With LDA, we obtain for CaCeCuO4 (Aem2) a ΔHf of -2.74 eV/atom.
Calculations on NiVAsO6 (Cc) with PBEsol yield a ΔHf of -1.53 eV/atom.
Calculations on Ba2SrTi3O9 (Cmmm) with AM05 (remark: doubtful: it includes the strain energy of another functional's geometry) yield a ΔHf of -3.36 eV/atom.
Calculations on ordered InCaAs0.5Sb0.5 (P4mm) with PET-OMAD-S (machine-learned potential) yield a ΔHf of -0.54 eV/atom.
With SCAN, we obtain for BaMnSb2 (I4/mmm) (remark: not the ground state; doubtful: it includes the strain energy of another functional's geometry) a ΔHf of -0.68 eV/atom.
Calculations on MoSi2-type Hf2Cu (I4/mmm) with PET-OMat-S (machine-learned potential) yield a ΔHf of -0.16 eV/atom.
With rev-vdW-DF2, we obtain for B2NSb (P-6m2) a ΔHf of 1.59 eV/atom.
Calculations on ordered Si0.5Ge0.25Sn0.25 (P-4m2) with r2SCAN yield a ΔHf of 0.12 eV/atom.
Calculations on VMoO2 (P-3m1) with PBE (remark: doubtful) yield a ΔHf of -1.28 eV/atom.
Calculations on SrPd2AsGe (I4mm) with LAK (remark: doubtful: it includes the strain energy of another functional's geometry) yield a ΔHf of -0.70 eV/atom.
Calculations on ScMn6Ge6 (P6/mmm) with RPBE (remark: doubtful: it includes the strain energy of another functional's geometry) yield a ΔHf of -0.30 eV/atom.
Calculations on cubic perovskite PbTiO3 with SCAN yield a ΔHf of -2.59 eV/atom. Experiment gives PbTiO3 (P4mm) a formation enthalpy of -1195 kJ/mol (298 K).
With PET-OMat-S+D3(BJ) (machine-learned potential), we obtain for Ag2BiPS4 (C2/m) a ΔHf of -0.16 eV/atom.
With LDA, we obtain for ordered Cd0.75Zn0.25S (Cm) a ΔHf of -0.72 eV/atom.
With PBEsol, we obtain for NbN (P6_3mc) a ΔHf of -0.92 eV/atom. Experiment gives NbN (phase not stated) a formation enthalpy of -236.4 kJ/mol (298.15 K).
Calculations on GaAlAs2 (F-43m) with PBE (remark: doubtful: it includes the strain energy of another functional's geometry) yield a ΔHf of -0.41 eV/atom.
With PBE+U, we obtain for GdNi2B2 (C2/c) a ΔHf of -0.52 eV/atom.
With PET-OMat-S (machine-learned potential), we obtain for Fe2Ir3PdNi2 (Pmm2) (remark: not the ground state) a ΔHf of -0.02 eV/atom.
Calculations on Cu2PbPAs (P4mm) with PBE yield a ΔHf of 0.07 eV/atom.
With MACE-MPA-0 (machine-learned potential), we obtain for a nanosheet of ordered FeS0.5Te0.5 a ΔHf of -0.25 eV/atom.
With SevenNet-l3i5 (machine-learned potential), we obtain for Ba2ZrSnSe6 (P4/mmm) a ΔHf of -1.22 eV/atom.
Calculations on NaCuF2 (P4/mmm) with LDA yield a ΔHf of -2.00 eV/atom.
With PBE, we obtain for ScTaO4 (Pnc2) a ΔHf of -3.25 eV/atom.
Calculations on Li2CuAs (Fm-3m) with SevenNet-0 (machine-learned potential) yield a ΔHf of -0.35 eV/atom.
Calculations on Cs2CuScBr6 (P4/mmm) with WC yield a ΔHf of -1.71 eV/atom.
With LAK, we obtain for TlGaSe2 (P-6m2) (remark: doubtful: it includes the strain energy of another functional's geometry) a ΔHf of -0.38 eV/atom.
Calculations on Cd3S2Se (P3m1) with PW91 yield a ΔHf of -0.64 eV/atom.
With PBE, we obtain for B2NP (P3m1) a ΔHf of -0.25 eV/atom.
Calculations on CdZn2Sn (F-43m) with LDA (remark: doubtful: it includes the strain energy of another functional's geometry) yield a ΔHf of 0.23 eV/atom.
Calculations on SnSi2 (I4/mmm) with PW91 yield a ΔHf of 0.42 eV/atom.
Calculations on YSc4InN6 (C2/m) with PBEsol yield a ΔHf of -1.64 eV/atom.
Calculations on Ag2CdTl (Pmm2) with PET-MAD-S 1.6 (machine-learned potential) yield a ΔHf of 0.06 eV/atom.